Computed values

formula & symmetry & case & method & remark & result \\
\hline
θ-Al2O3 & C2/m & N on O's site next to N on O's site, charge +2, at a 3-fold site of O, Ci symmetry & r²SCAN & - & N–N bond length at the defect 1.265 Å; total spin magnetic moment 0 μ_B \\
rutile germanium(IV) oxide & - & complex of a N dopant on an O site and a N dopant on an O site, charge state +2, C1 symmetry & RPBE at r2SCAN's lattice & - & N–N bond length at the defect 1.240 Å \\
aluminium nitride & - & complex of a Ge dopant on an Al site and a N interstitial, charge state +1, Cs symmetry & r²SCAN & - & N–N bond length at the defect 1.354 Å; total spin magnetic moment 1 μ_B \\
bare Pt(111) & - & N atom (in N2; bonded to N, and to Pt of the surface) of reacted N2O (split into N2 (on Pt) and O (on Pt)), coverage 0.94 per nm² & r2SCAN+rVV10 & other products may be lower & bond distance R(N–N) 1.10 Å; N–Pt bond length to the surface 1.96 Å; Δz above the uppermost heavy atom of the adsorbate-free surface 2.1 Å \\
cubic scandium sesquioxide & Ia-3 & complex of a N dopant on an O site and a N dopant on an O site, charge state +3, C1 symmetry & r²SCAN & - & N–N bond length at the defect 1.176 Å; total spin magnetic moment 1 μ_B \\